| Compound | System | Method | Remark | Median Ea for diffusion (highest transition state on the easiest route through the glass vs. the most stable site, n = 4 cells) [eV] |
|---|---|---|---|---|
| amorphous Al3O3N | one triplet O2 molecule | rev-vdW-DF2 on r2SCAN+rVV10 geometries | not checked against measurements; a learned potential made the glass; the search can miss sites where the gas takes an electron or reacts; for the intact gas, which may also react with the glass; may be too low, as a cell with no path isn't counted; in some cells the gas reacts beyond the saddle, or the gas is partly an ion, which semilocal DFT favours, or some of the gas's spin passes to the glass, or another electronic state may be lower, or the barrier is only a lower bound for its path, or a lower path may be missing | 3.17 |